- third transition state for cleavage of the Si-O bond of Si(OH)3-OSi(OH)2F, a cluster model of SiO2, by HF in the presence of H3O⁺ in aqueous solution, 3 further explicit waters, etchant at 1 mol/L, its parts already together, associative path; at this point: Si-O breaks and H transfer: ωB97M-V/SMD//B3LYP-D4 Wiberg bond index of the Si–O bond to the leaving group 0.33, intrinsic atomic orbital (IAO) charge on the Si center 1.96 e, leaving O atom charge (IAO) -0.86 e
- MoF4* dissociation to MoF3* + F* over Si-precovered, Si-terminated Mo3Si(110) (17.7 adatoms/nm²), supercell area of 1.35 nm²: RPBE//rev-vdW-DF2 (remark: an adsorbed state may be short-lived; the surface itself rearranges; the search may have missed a lower arrangement of the layer; no saddle, as the path falls straight to the products; the top lies below the separated reactants or products) height of the proposed path's energy maximum above the individually adsorbed products 1.39 eV
- interstitial O near the interface of SiO2 on Si0.5Ge0.5(001) strained to Si, 2.4 Å into the amorphous SiO2 from interface 1, bonded to 2 Si at charge 0, bonded to 2 Si at charge -2: DFT-HSE06 (remark: one site in one model; includes a wider rearrangement of the stack; the defect moves or rebonds away from this site; not converged with the cell's size; its depth differs with its charge; this method missed its lab check) U_eff = E(q+1) + E(q−1) − 2E(q) at q = -1 -1.28 eV
- rutile SnO2 (P4_2/mnm, No. 136), substitutional Mn on the Sn site, charge +1, spin 2, about C2v symmetry, nucleus: Mn with 6 O at 1.85 to 2.05 Å, part of the defect and with the most spin: DD-PBE0 on HSE06 geometries (remark: not checked against measurements) e²Qq/h (⁵⁵Mn) 15.0 MHz